DFT results

1. TiTa2NbC4 (P4/mmm), neutral C vacancy (next to 1 Nb, 4 Ta and 1 Ti), 32-atom cell: PBEsol DOS near EF (about ±0.4 eV) 0.336 states/eV per atom
2. CrInCuS4 (No. 74): PBEsol DOS near EF (about ±0.4 eV) 0.560 states/eV per atom, spin polarisation of the electronic states near the Fermi level 52.19 %, highest spin magnetic moment among all atomic sites 2.450 Bohr magnetons